At the RPBE level, Ti diffusion along the Σ3 (111)[1-10] symmetric tilt grain boundary in fcc Al (remark: the same calculation in r2SCAN missed its lab check) shows an E_seg relative to the most stable bulk Al site (negative = bound) of -0.02 eV.